Simulation summary

Formula  Space group  Case  Theory  Result
Ag2Te3  Immm  (010) surface, 13.0 Å film  PBEsol  E_surf 0.5 J m-2
ScPtPdIn  F-43m  substitutional Cd impurity at the In site (Cd_In), 1 in 8  r2SCAN  DOS within ~0.4 eV of E_F 0.464 states/eV per atom
Ca2IrPd3Ga4  C222  substitutional Cd impurity at the Ga site (Cd_Ga) (site 1 of 3), 1 in 12  HSE06  DOS within ~0.4 eV of E_F 0.335 states/eV per atom
L12 TiPt3  -  -  LDA  DOS within ~0.4 eV of E_F 0.785 states/eV per atom
Y4AuGaO  P21/m  neutral Ga-on-Y antisite (next to 1 O), 28-atom cell  r2SCAN+SOC  DOS within ~0.4 eV of E_F 0.442 states/eV per atom
CuCd2InSe4  Cm  neutral Cu-on-Cd antisite (site 1 of 2), 32-atom cell, from the pure elements  PET-MAD-S 1.6 (machine-learned potential)  E_f 1.2 eV
YWO4  C2/c  (010) facet, 10.9 Å film  PBEsol  DOS within ~0.2 eV of E_F 0.632 states/eV per atom
Al2S2Se  I41md  -  mBEEF  E_f -1.2 eV per atom